Calculated properties

DFT (r2SCAN) predicts that ScPtCuSn (space group F-43m) has an electrons per atom (filled shells, Sn 5s) of 1.4, a band centre from the Fermi level (filled shells, Sn 5s) of -8.52 eV, an electrons per atom (filled shells, Sn 5p) of 3.2 and a band centre from the Fermi level (filled shells, Sn 5p) of -3.89 eV.

DFT (r2SCAN) gives RhPd3Ge2 (space group Pmc21) an electrons per atom (filled shells, Ge 4p) of 2.7 and a band centre from the Fermi level (filled shells, Ge 4p) of -4.38 eV.

r2SCAN+rVV10 predicts that C12H12Ho2N2O16 (space group P-1) has an electrons per atom (filled shells, C 2p) of 2.2, a band centre from the valence band top (filled shells, C 2p) of -5.60 eV, an electrons per atom (filled shells, O 2p) of 4.7 and a band centre from the valence band top (filled shells, O 2p) of -3.27 eV.

DFT (r2SCAN) predicts that Zr6Co2Ga (space group Immm) has an electrons per atom (filled shells, Zr 4d) of 3.1, a band centre from the Fermi level (filled shells, Zr 4d) of -1.79 eV, an electrons per atom (filled shells, Co 3d) of 7.9, a band centre from the Fermi level (filled shells, Co 3d) of -2.13 eV, an electrons per atom (filled shells, Ga 4s) of 1.2 and a band centre from the Fermi level (filled shells, Ga 4s) of -6.78 eV.

r2SCAN+rVV10 predicts that ordered Rb1.5Li1.5Sb (space group R-3m) has an electrons per atom (filled shells, Rb 4p) of 6.0, a band centre from the valence band top (filled shells, Rb 4p) of -11.60 eV, an electrons per atom (filled shells, Sb 5s) of 1.7, a band centre from the valence band top (filled shells, Sb 5s) of -7.38 eV, an electrons per atom (filled shells, Sb 5p) of 4.7 and a band centre from the valence band top (filled shells, Sb 5p) of -0.43 eV.

DFT (r2SCAN) predicts that Ru2RhPt (space group P4mm) has an electrons per atom (filled shells, Ru 4d) of 7.1, a band centre from the Fermi level (filled shells, Ru 4d) of -3.20 eV, an electrons per atom (filled shells, Rh 4d) of 8.2, a band centre from the Fermi level (filled shells, Rh 4d) of -2.92 eV, an electrons per atom (filled shells, Pt 5d) of 8.9 and a band centre from the Fermi level (filled shells, Pt 5d) of -3.96 eV.

DFT (r2SCAN) gives Zr4C3Sb (space group P63/mmc) an electrons per atom (filled shells, Zr 4d) of 2.9, an electrons per atom (filled shells, C 2p) of 3.3, a band centre from the Fermi level (filled shells, C 2p) of -3.19 eV, an electrons per atom (filled shells, Sb 5s) of 1.6, a band centre from the Fermi level (filled shells, Sb 5s) of -10.12 eV and an electrons per atom (filled shells, Sb 5p) of 3.5.

DFT (r2SCAN) gives ThHf2N4 (space group Cmcm) an electrons per atom (filled shells, Th 6d) of 1.6, a band centre from the Fermi level (filled shells, Th 6d) of -3.10 eV, an electrons per atom (filled shells, Th 5f) of 0.7, a band centre from the Fermi level (filled shells, Th 5f) of -1.96 eV, an electrons per atom (filled shells, Hf 5d) of 1.9 and a band centre from the Fermi level (filled shells, Hf 5d) of -3.19 eV.

DFT (r2SCAN) gives K2Ce(PO4)2 (space group P21/c) an electrons per atom (filled shells, P 3p) of 1.0, a band centre from the valence band top (filled shells, P 3p) of -4.56 eV, an electrons per atom (filled shells, O 2p) of 5.0 and a band centre from the valence band top (filled shells, O 2p) of -2.22 eV.

DFT (r2SCAN) predicts that Ca2Pt2AlSn3 (space group Cm) has an electrons per atom (filled shells, Pt 5d) of 9.1, a band centre from the Fermi level (filled shells, Pt 5d) of -3.96 eV, an electrons per atom (filled shells, Al 3p) of 2.4, a band centre from the Fermi level (filled shells, Al 3p) of -3.47 eV, an electrons per atom (filled shells, Sn 5s) of 1.5 and a band centre from the Fermi level (filled shells, Sn 5s) of -7.79 eV.

DFT (r2SCAN) gives K3CuO3 (space group P-1) an electrons per atom (filled shells, K 3p) of 5.9, a band centre from the valence band top (filled shells, K 3p) of -12.97 eV, an electrons per atom (filled shells, Cu 3d) of 9.0, a band centre from the valence band top (filled shells, Cu 3d) of -2.99 eV, an electrons per atom (filled shells, O 2p) of 5.1 and a band centre from the valence band top (filled shells, O 2p) of -1.60 eV.

DFT (r2SCAN) gives LaNi4Sn (space group Cmmm) an electrons per atom (filled shells, La 5d) of 2.5, a band centre from the Fermi level (filled shells, La 5d) of -2.76 eV, an electrons per atom (filled shells, La 4f) of 0.2, a band centre from the Fermi level (filled shells, La 4f) of -1.82 eV, an electrons per atom (filled shells, Ni 3d) of 8.9 and a band centre from the Fermi level (filled shells, Ni 3d) of -1.81 eV.

DFT (r2SCAN) predicts that BaCaSn3 (space group Cmce) has an electrons per atom (filled shells, Ba 5p) of 6.0, a band centre from the Fermi level (filled shells, Ba 5p) of -14.32 eV, an electrons per atom (filled shells, Sn 5s) of 1.6, a band centre from the Fermi level (filled shells, Sn 5s) of -7.18 eV, an electrons per atom (filled shells, Sn 5p) of 3.2 and a band centre from the Fermi level (filled shells, Sn 5p) of -2.29 eV.

DFT (r2SCAN) predicts that ZnIn (space group Pm-3m) has an electrons per atom (filled shells, Zn 3d) of 10, a band centre from the Fermi level (filled shells, Zn 3d) of -7.62 eV, an electrons per atom (filled shells, In 5s) of 1.5, a band centre from the Fermi level (filled shells, In 5s) of -4.92 eV, an electrons per atom (filled shells, In 5p) of 2.4 and a band centre from the Fermi level (filled shells, In 5p) of -3.84 eV.

r2SCAN+U gives Tl3SnV2F9 (space group P-3m1) an electrons per atom (filled shells, Sn 5p) of 0.7, a band centre from the valence band top (filled shells, Sn 5p) of -7.14 eV, an electrons per atom (filled shells, V 3d) of 3.4, a band centre from the valence band top (filled shells, V 3d) of -0.72 eV, an electrons per atom (filled shells, F 2p) of 5.6 and a band centre from the valence band top (filled shells, F 2p) of -6.05 eV.

r2SCAN+U predicts that U2Ta6O19 (space group Cmcm) has an electrons per atom (filled shells, O 2p) of 4.8 and a band centre from the valence band top (filled shells, O 2p) of -4.47 eV.

DFT (r2SCAN) predicts that Sc4Ga3Sn (space group Pmm2) has an electrons per atom (filled shells, Sc 3d) of 1.8, a band centre from the Fermi level (filled shells, Sc 3d) of -1.42 eV, an electrons per atom (filled shells, Ga 4s) of 1.2, a band centre from the Fermi level (filled shells, Ga 4s) of -6.32 eV, an electrons per atom (filled shells, Ga 4p) of 2.6 and a band centre from the Fermi level (filled shells, Ga 4p) of -2.21 eV.

DFT (r2SCAN) gives Ca2Pd3As (space group R-3m) an electrons per atom (filled shells, Pd 4d) of 9.4, a band centre from the Fermi level (filled shells, Pd 4d) of -3.30 eV, an electrons per atom (filled shells, As 4s) of 1.7, a band centre from the Fermi level (filled shells, As 4s) of -11.71 eV, an electrons per atom (filled shells, As 4p) of 3.9 and a band centre from the Fermi level (filled shells, As 4p) of -4.18 eV.

DFT (r2SCAN) predicts that Cs3Pb4F12 (space group Im-3m) has an electrons per atom (filled shells, F 2p) of 5.7 and a band centre from the Fermi level (filled shells, F 2p) of -3.33 eV.

r2SCAN+U gives NaSrCrF6 (space group P21/c) an electrons per atom (filled shells, Cr 3d) of 3.9, a band centre from the valence band top (filled shells, Cr 3d) of -2.05 eV, an electrons per atom (filled shells, F 2p) of 5.7 and a band centre from the valence band top (filled shells, F 2p) of -3.56 eV.

DFT (r2SCAN) gives SrZn2Al3 (space group P6/mmm) an electrons per atom (filled shells, Zn 3d) of 9.9, a band centre from the Fermi level (filled shells, Zn 3d) of -8.02 eV, an electrons per atom (filled shells, Al 3p) of 2.8 and a band centre from the Fermi level (filled shells, Al 3p) of -3.41 eV.

r2SCAN+U predicts that Na2CePuBr8 (space group P2/m) has an electrons per atom (filled shells, Ce 5d) of 1.6, an electrons per atom (filled shells, Ce 4f) of 1.2, a band centre from the valence band top (filled shells, Ce 4f) of -0.13 eV, an electrons per atom (filled shells, Pu 6d) of 1.8, an electrons per atom (filled shells, Pu 5f) of 5.2 and a band centre from the valence band top (filled shells, Pu 5f) of -0.89 eV.

DFT (r2SCAN) gives KGa(SeO3)2 (space group Pnma) an electrons per atom (filled shells, Se 4p) of 2.1, a band centre from the valence band top (filled shells, Se 4p) of -4.74 eV, an electrons per atom (filled shells, O 2p) of 4.9 and a band centre from the valence band top (filled shells, O 2p) of -2.52 eV.

DFT (r2SCAN) predicts that Ca2NiCu3Ga4 (space group P-4m2) has an electrons per atom (filled shells, Ni 3d) of 8.9, a band centre from the Fermi level (filled shells, Ni 3d) of -1.75 eV, an electrons per atom (filled shells, Cu 3d) of 9.7, a band centre from the Fermi level (filled shells, Cu 3d) of -3.39 eV, an electrons per atom (filled shells, Ga 4s) of 1.4 and a band centre from the Fermi level (filled shells, Ga 4s) of -6.41 eV.

DFT (r2SCAN) gives PbFCl-type lanthanum fluorosulfide an electrons per atom (filled shells, La 5d) of 1.4, a band centre from the valence band top (filled shells, La 5d) of -3.41 eV, an electrons per atom (filled shells, La 4f) of 0.2, a band centre from the valence band top (filled shells, La 4f) of -2.09 eV, an electrons per atom (filled shells, S 3p) of 4.6 and a band centre from the valence band top (filled shells, S 3p) of -1.35 eV.

DFT (r2SCAN) predicts that BaMg4Ge2Si (space group P4/mmm) has an electrons per atom (filled shells, Ba 5p) of 6.0, a band centre from the Fermi level (filled shells, Ba 5p) of -13.73 eV, an electrons per atom (filled shells, Ge 4s) of 1.6, a band centre from the Fermi level (filled shells, Ge 4s) of -8.44 eV, an electrons per atom (filled shells, Ge 4p) of 4.1 and a band centre from the Fermi level (filled shells, Ge 4p) of -2.18 eV.

DFT (r2SCAN) gives La2Pd15Ag2 (space group R-3m) an electrons per atom (filled shells, Ag 4d) of 9.8 and a band centre from the Fermi level (filled shells, Ag 4d) of -4.36 eV.

DFT (r2SCAN) gives ScPdPtIn (space group F-43m) an electrons per atom (filled shells, Sc 3d) of 1.7, a band centre from the Fermi level (filled shells, Sc 3d) of -2.80 eV, an electrons per atom (filled shells, Pd 4d) of 9.3, a band centre from the Fermi level (filled shells, Pd 4d) of -3.31 eV, an electrons per atom (filled shells, Pt 5d) of 9.0 and a band centre from the Fermi level (filled shells, Pt 5d) of -3.54 eV.

DFT (r2SCAN) gives indium tellurate (space group P321) an electrons per atom (filled shells, Te 5p) of 1.2, a band centre from the valence band top (filled shells, Te 5p) of -4.96 eV, an electrons per atom (filled shells, O 2p) of 5.0 and a band centre from the valence band top (filled shells, O 2p) of -2.13 eV.

r2SCAN+U gives CrSnSbO6 (space group P-31c) an electrons per atom (filled shells, Sb 5s) of 0.7, a band centre from the valence band top (filled shells, Sb 5s) of -8.79 eV, an electrons per atom (filled shells, Sb 5p) of 1.0, a band centre from the valence band top (filled shells, Sb 5p) of -5.56 eV, an electrons per atom (filled shells, O 2p) of 5.0 and a band centre from the valence band top (filled shells, O 2p) of -3.46 eV.

r2SCAN+rVV10 gives Rb3AgI2 (space group I4/mmm) an electrons per atom (filled shells, Rb 4p) of 6.0, a band centre from the valence band top (filled shells, Rb 4p) of -11.17 eV, an electrons per atom (filled shells, Ag 4d) of 10, a band centre from the valence band top (filled shells, Ag 4d) of -2.77 eV, an electrons per atom (filled shells, I 5p) of 5.7 and a band centre from the valence band top (filled shells, I 5p) of -2.24 eV.

DFT (r2SCAN) predicts that SrNi2Ge (space group P63/mmc) has an electrons per atom (filled shells, Ni 3d) of 9.0, a band centre from the Fermi level (filled shells, Ni 3d) of -1.86 eV, an electrons per atom (filled shells, Ge 4s) of 1.5, a band centre from the Fermi level (filled shells, Ge 4s) of -9.42 eV, an electrons per atom (filled shells, Ge 4p) of 3.6 and a band centre from the Fermi level (filled shells, Ge 4p) of -3.45 eV.